Simulation summary

According to r2SCAN+rVV10 with HSE06 band edges, tetragonal GeO2(100) on monoclinic ZrS3(001) has a VBO (GeO2 − ZrS3) of -2.66 eV and a CBO (GeO2 − ZrS3) of -0.88 eV.